With hybrid DFT (HSE06), we obtain for La4PtSe3 [Cmmm] a theoretical VBM–CBM gap of 0.00 eV.

Calculations on Pb4Eu3BiO14 [R-3m] with hybrid DFT (HSE06) yield a theoretical VBM–CBM gap of 2.39 eV.

With hybrid DFT (HSE06), we obtain for AgMnBr6 [C2/m] a theoretical VBM–CBM gap of 0.06 eV.

Calculations on PdPuOTe2 [P4/nmm] with hybrid DFT (HSE06) yield a theoretical VBM–CBM gap of 0.00 eV.

With DFT (r2SCAN), we obtain for Y4GeS3 [R-3m] a theoretical VBM–CBM gap of 0.00 eV.

With r2SCAN+rVV10, we obtain for Cs3GdP2S8 [P21] a theoretical VBM–CBM gap of 2.26 eV.

Calculations on Co6ZnP4 [P-6m2] with DFT (r2SCAN) yield a theoretical VBM–CBM gap of 0.00 eV.

Calculations on K3BeZr6Cl15 [C2/c] with hybrid DFT (HSE06) yield a theoretical VBM–CBM gap of 1.60 eV.

Calculations on TlBi2NiO6 [R3] with hybrid DFT (HSE06) yield a theoretical VBM–CBM gap of 0.83 eV.

With hybrid DFT (HSE06), we obtain for C8N2F4 [P212121] a theoretical VBM–CBM gap of 4.21 eV.

With GW (G₀W₀@r2SCAN), we obtain for K2NiF4-type Sr2MnO4 a theoretical VBM–CBM gap of 2.56 eV.

Calculations on Y4Ag3Au2 [P-3m1] with DFT (r2SCAN) yield a theoretical VBM–CBM gap of 0.00 eV.

With hybrid DFT (HSE06), we obtain for Be3Mn4Ge3O12S [P-43n] a theoretical VBM–CBM gap of 4.08 eV.

With DFT (r2SCAN), we obtain for Ca2Pd3As2 [C2/m] a theoretical VBM–CBM gap of 0.00 eV.

With DFT (r2SCAN), we obtain for RhAu8 [I4/mmm] a theoretical VBM–CBM gap of 0.00 eV.

Calculations on ZnScInS4 [Imma] with hybrid DFT (HSE06) yield a theoretical VBM–CBM gap of 2.38 eV.

With hybrid DFT (HSE06), we obtain for CsBa2Ni2H11 [I4/mmm] a theoretical VBM–CBM gap of 1.11 eV.

With hybrid DFT (HSE06), we obtain for SrAl2Si2 [P-3m1] a theoretical VBM–CBM gap of 0.00 eV.

With hybrid DFT (HSE06), we obtain for Rb3VO3Se [R3c] a theoretical VBM–CBM gap of 4.23 eV.

With hybrid DFT (HSE06), we obtain for Ba2Ga5Sn3 [C2/c] a theoretical VBM–CBM gap of 0.00 eV.

Calculations on HfSnSe3 [Pnma] with hybrid DFT (HSE06) yield a theoretical VBM–CBM gap of 1.33 eV.

With hybrid DFT (HSE06), we obtain for CuGa2SeS3 [P1] a theoretical VBM–CBM gap of 0.41 eV.

With DFT (r2SCAN), we obtain for Fe5Al6 [Immm] a theoretical VBM–CBM gap of 0.00 eV.

Calculations on PtGe2Te2S2 [C2/m] with hybrid DFT (HSE06) yield a theoretical VBM–CBM gap of 0.48 eV.

Calculations on FrP2IO8 [C2/m] with DFT (r2SCAN) yield a theoretical VBM–CBM gap of 2.90 eV.

With hybrid DFT (HSE06), we obtain for KNH2 [P21/m] a theoretical VBM–CBM gap of 3.68 eV.

With hybrid DFT (HSE06), we obtain for Rb2LiPCl6 [Fm-3m] a theoretical VBM–CBM gap of 3.28 eV.

Calculations on MnRh2Ir8 [C2/m] with DFT (r2SCAN) yield a theoretical VBM–CBM gap of 0.00 eV.

Calculations on CaCr2Se4 [P2/m] with hybrid DFT (HSE06) yield a theoretical VBM–CBM gap of 1.01 eV.

Calculations on C12H10ClFN2O2 [P-1] with hybrid DFT (HSE06) yield a theoretical VBM–CBM gap of 3.84 eV.

With r2SCAN+rVV10, we obtain for IBr2 [P-1] a theoretical VBM–CBM gap of 1.74 eV.

Calculations on disilver oxide [Ibam] with hybrid DFT (HSE06) yield a theoretical VBM–CBM gap of 0.91 eV. Measurements on Ag2O (Pn-3m) find a band gap of 1.2 eV.